First-principles data

formula; space group; theory; remark; magnetic moment [μB per atom]
Tl4GeSe4; P-421c; HSE06 hybrid DFT; -; 0.0
CuCrSnS3; Pnma; r²SCAN+rVV10; the magnetic order is undecided; 0.5